First-principles data

[hybrid DFT (HSE06)] diamond-cubic Ge in Fd-3m, Hg on Ge's site, at the measured lattice, charge 0, spin 1, about C3v symmetry, nucleus: Ge with 3 Ge at 2.43 Å and 1 Hg at 2.50 Å, 2.5 Å from the atom with the most spin (remark: the ground state is unsure; probably depends on the cell's size; sensitive to the k-mesh; rough, as it's sensitive to the k-mesh; the isotropic part lacks core polarization): ⁷³Ge hyperfine principal value A1 (ordered by increasing magnitude) = 5.55 MHz, ⁷³Ge principal hyperfine coupling constant of intermediate magnitude = 5.55 MHz, ⁷³Ge A-tensor eigenvalue of largest magnitude = 6.28 MHz
[hybrid DFT (HSE06)] β-Si3N4 in P63/m, C on Si's site next to Ge on Si's site, charge -1, spin 1/2, about C1 symmetry, nucleus: Ge with 4 N at 1.81 to 1.88 Å, part of the defect, 3.02 Å from the atom with the most spin (remark: the isotropic part lacks core polarization): ⁷³Ge hyperfine principal value A1 (ordered by increasing magnitude) = -74.5 MHz, ⁷³Ge principal hyperfine coupling constant of intermediate magnitude = -74.6 MHz, ⁷³Ge A-tensor eigenvalue of largest magnitude = -81.9 MHz
[hybrid DFT (HSE06)] zincblende SiGe, Cr_Si defect, an ordered alloy, charge -1, spin 3/2, about C3v symmetry, nucleus: Ge with 4 Si at 2.40 to 2.41 Å, 6.06 Å from the atom with the most spin, mean of 6 alike (remark: may be spin-contaminated; the isotropic part lacks core polarization): ⁷³Ge hyperfine principal value A1 (ordered by increasing magnitude) = 1.42 MHz, ⁷³Ge principal hyperfine coupling constant of intermediate magnitude = 1.46 MHz, ⁷³Ge A-tensor eigenvalue of largest magnitude = 2.38 MHz